| Formula | Theory | Shortest adsorbate-to-substrate Ti–N bond distance [Å] | d_min(Ti_ads-Ti_surf) [Å] | Shortest adsorbate-to-substrate N–Ti bond distance [Å] | d_max(Ti-N) within the adsorbate [Å] | C–N bond length in the adsorbate [Å] |
|---|---|---|---|---|---|---|
| Ti(HN(CH3)2)N adsorbed on N/Ti-terminated TiN(100) | rev-vdW-DF2 | 1.95 | 2.75 | 1.89 | 2.25 | 1.48 |